With DFT (PBEsol), we obtain for the (101̄1) surface of rhombohedral Cu₂Ir₃ [R3̄m] (4.6 Å thick film) (remark: doubtful: the cells may differ in a second way, such as a distortion that only some of them made, so their differences needn't come from the stated change) an E_surf of 2.73 J/m². Calculations on the (101̄0) surface of hexagonal MoSiTi [P6̄2m] (5.9 Å thick film) with PET-OMat-S (machine-learned potential) yield an E_surf of 2.37 J/m². With PET-MAD-S 1.6 (machine-learned potential), we obtain for the (101̄0) surface of hexagonal HfPo [P6₃/mmc] (6.4 Å thick film) an E_surf of 0.04 J/m². Calculations on the (010) surface of MgCdZnS3 [Imm2] (7.9 Å film) with DFT (PBEsol) yield an E_surf of 0.51 J/m². Calculations on the (100) surface of orthorhombic CoGe₂Zr₃ [Pnma] (5.3 Å thick film) with HSEsol (remark: doubtful: it includes the strain energy of another functional's geometry) yield an E_surf of 2.02 J/m². With DFT (PBEsol), we obtain for the (100) surface of tetragonal Co₂NiW [I4/mmm] (9.0 Å thick film) an E_surf of 3.46 J/m². With r²SCAN+SOC, we obtain for the (001) surface of orthorhombic Nb₂Pt₃ [Immm] (21.2 Å thick film) (remark: doubtful: it includes the strain energy of another functional's geometry) an E_surf of 2.58 J/m². Calculations on the (101) surface of Ba3Cu2O6 [I4/mmm] (11.5 Å film) with DFT (PBEsol) yield an E_surf of 0.68 J/m². Calculations on the (110) surface of TiPd [P4/mmm] (9.9 Å film) with DFT (r2SCAN) yield an E_surf of 2.03 J/m². Calculations on the (112̄0) surface of trigonal F₆LiPdRb [P312] (10.5 Å thick film) with BEEF-vdW (remark: doubtful: it includes the strain energy of another functional's geometry) yield an E_surf of 0.80 J/m². Calculations on the (112̄0) surface of trigonal Mg₂NiO₃ [P3̄m1] (7.5 Å thick film) with MACE-MPA-0 (machine-learned potential) yield an E_surf of 2.00 J/m². With hybrid DFT (HSE06), we obtain for the (110) surface of Co2P2O7 [C2/m] (10.0 Å film) an E_surf of 0.35 J/m². With DFT-LDA, we obtain for the (100) surface of Ga5P2Sb3 [Imm2] (8.3 Å film) (remark: doubtful: it includes the strain energy of another functional's geometry) an E_surf of 0.70 J/m². With HSE12s, we obtain for the (112̄0) surface of trigonal C₄Si₂TiW [P3m1] (7.9 Å thick film) (remark: doubtful: it includes the strain energy of another functional's geometry) an E_surf of 2.25 J/m². With PET-MAD-S 1.6 (machine-learned potential), we obtain for the (10-10) surface of Mg2Si [P-62m] (18.2 Å film) an E_surf of 0.93 J/m². With DFT (r2SCAN), we obtain for the (101̄0) surface of rhombohedral AlPdY₄Zn₂ [R3̄m] (4.3 Å thick film) an E_surf of 1.25 J/m². With HISS, we obtain for the (112̄0) surface of trigonal Cl₆MgRbRh [P312] (6.2 Å thick film) (remark: doubtful: it includes the strain energy of another functional's geometry) an E_surf of 0.32 J/m². With BEEF-vdW, we obtain for the (101̄0) surface of rhombohedral AuMg₄PtRh₂ [R3̄m] (5.1 Å thick film) (remark: doubtful: it includes the strain energy of another functional's geometry) an E_surf of 1.55 J/m². With DFT (r2SCAN), we obtain for the (100) surface of TaAlB [Cmcm] (4.9 Å film) an E_surf of 2.93 J/m². Calculations on the (100) surface of orthorhombic Ag₂S₃Sb [Imm2] (9.2 Å thick film) with r²SCAN+SOC (remark: doubtful: it includes the strain energy of another functional's geometry) yield an E_surf of 0.18 J/m². Calculations on the (110) surface of tetragonal Ga₂PdRu [P4/mmm] (4.3 Å thick film) with DFT-LDA (remark: doubtful: it includes the strain energy of another functional's geometry) yield an E_surf of 1.92 J/m². With DFT (PBEsol), we obtain for the (100) surface of tetragonal Cd₅S₄Se [I4̄] (18.6 Å thick film) an E_surf of 0.76 J/m². With hybrid DFT (HSE06), we obtain for the (112̄0) surface of trigonal CsSb₂TlZn₂ [P3̄m1] (11.3 Å thick film) an E_surf of 0.33 J/m². Calculations on the (110) surface of YSc2Al [P4mm] (9.4 Å film) with DFT-LDA (remark: doubtful: it includes the strain energy of another functional's geometry) yield an E_surf of 1.32 J/m². Calculations on the (010) surface of monoclinic GaN₂Sc [Cm] (6.7 Å thick film) with DFT (PBEsol) yield an E_surf of 1.43 J/m². With WC, we obtain for the (112̄0) surface of hexagonal AlCo₃ [P6̄m2] (3.8 Å thick film) (remark: doubtful: it includes the strain energy of another functional's geometry) an E_surf of 2.92 J/m². With DFT (PBEsol), we obtain for the (112̄0) surface of trigonal Ga₃N₂P [P3m1] (5.1 Å thick film) an E_surf of 0.99 J/m². With DFT (PBEsol), we obtain for the (112̄0) surface of rhombohedral AlCoNiPt [R3m] (8.1 Å thick film) an E_surf of 1.85 J/m². Calculations on the (100) surface of tetragonal CaMnSb₂ [P4/nmm] (6.4 Å thick film) with PBEsol+SOC (remark: not the ground state) yield an E_surf of 0.78 J/m². Calculations on the (100) surface of orthorhombic Cu₂Zn₃ [Fdd2] (4.3 Å thick film) with optB88-vdW yield an E_surf of 1.29 J/m². Calculations on the (110) surface of tetragonal Al₅In [P4/mmm] (10.4 Å thick film) with GAM yield an E_surf of 1.35 J/m². Calculations on the (100) surface of monoclinic MoSi₄Ti [C2/m] (13.5 Å thick film) with PET-OMAD-S (machine-learned potential) yield an E_surf of 1.28 J/m².